Simulation summary

We ran CCSD(T)//ωB97X-D3(BJ) on the gas-phase dissociative electron attachment e⁻ + GaMe2(vinyl) → GaMe2⁻ + C2H3 (remark: not checked against measurements) and found that its 0 K thermochemical threshold energy is 2.63 eV. When the gas-phase dissociative electron attachment e⁻ + guan → (CH3)2CHNC(N(CH3)2)NC(CH3)2⁻ + H (parent molecule: the neutral radical of the N,N'-diisopropyl-2-dimethylamidoguanidinato ligand) is calculated with r2SCAN-D4//ωB97X-D3(BJ) (remark: not checked against measurements), the 0 K thermochemical threshold energy is 1.34 eV. When ion-pair production in the gas phase (e + B(NH2)2 → B(NH2)⁺ + NH2⁻ + e) is calculated with ωB97M-V//ωB97X-D3(BJ) (remark: not checked against measurements), the 0 K thermochemical threshold energy is 12.18 eV. When the gas-phase dissociative electron attachment e⁻ + SiMe2(SH) → SiMe(SH)⁻ + CH3 is calculated with r2SCAN-D4//ωB97X-D3(BJ) (remark: not checked against measurements), the 0 K thermochemical threshold energy is 1.57 eV. We ran PBE0-D3(BJ)//ωB97X-D3(BJ) on the gas-phase dissociative electron attachment e⁻ + GaH2Me → GaH2⁻ + CH3 (remark: not checked against measurements) and found that its 0 K thermochemical threshold energy is 2.01 eV. When the gas-phase dissociative ionization e⁻ + tBuBr → CH3CBrCH3⁺ + CH3 + 2 e⁻ (parent molecule: tert-butyl bromide) is calculated with ωB97M-V//ωB97X-D3(BJ), the 0 K thermochemical threshold energy is 10.84 eV. We ran ωB97M-V//ωB97X-D3(BJ) on the gas-phase dissociative electron attachment e⁻ + SiBrI3 → SiBrI2⁻ + I (remark: not checked against measurements) and found that its 0 K thermochemical threshold energy is -0.48 eV. When the ZrCl2(NH2)⁻ + Cl dissociation channel of electron attachment to an isolated ZrCl3(NH2) molecule is calculated with CCSD(T)//ωB97X-D3(BJ) (remark: not checked against measurements), the 0 K thermochemical threshold energy is 3.93 eV. When the electron-impact fragmentation of AgCl(NH3) gas into the cation Ag(NH3)⁺ and the atomic anion Cl⁻ is calculated with ωB97M-V//ωB97X-D3(BJ) (remark: not checked against measurements), the 0 K thermochemical threshold energy is 6.36 eV. When the SiOCl⁻ + Cl dissociation channel of electron attachment to an isolated SiOCl2 molecule is calculated with r2SCAN-D4//ωB97X-D3(BJ) (remark: not checked against measurements), the 0 K thermochemical threshold energy is 1.33 eV. We ran CCSD(T)//ωB97X-D3(BJ) on the fragmentation of gaseous C2F5I into CF2I and CF3⁻ upon electron capture (parent molecule: pentafluoroiodoethane) (remark: not checked against measurements) and found that its 0 K thermochemical threshold energy is 2.14 eV. When the gas-phase dissociative electron attachment e⁻ + BO(OH) → B(OH) + O⁻ is calculated with B2GP-PLYP-D3(BJ)//ωB97X-D3(BJ) (remark: not checked against measurements), the 0 K thermochemical threshold energy is 6.35 eV. When the gas-phase dissociative electron attachment e⁻ + Cu(OH)(dmap) → Cu(OH)⁻ + dmap (dmap: 1-dimethylamino-2-propoxo) is calculated with B2GP-PLYP-D3(BJ)//ωB97X-D3(BJ) (remark: not checked against measurements), the 0 K thermochemical threshold energy is 1.95 eV. When the gas-phase dissociative ionization e⁻ + TiF4(SMe2) → TiF3(SMe2)⁺ + F + 2 e⁻ is calculated with B2GP-PLYP-D3(BJ)//ωB97X-D3(BJ) (remark: not checked against measurements), the 0 K thermochemical threshold energy is 12.33 eV. We ran PBE0-D3(BJ)//ωB97X-D3(BJ) on the gas-phase reaction e + BOBr → BO + Br⁺ + 2e (remark: not checked against measurements) and found that its 0 K thermochemical threshold energy is 16.16 eV. We ran CCSD(T)//ωB97X-D3(BJ) on the dissociative attachment process e + WH2F4 → F⁻ + WH2F3 in the gas phase (remark: not checked against measurements) and found that its 0 K thermochemical threshold energy is 1.48 eV.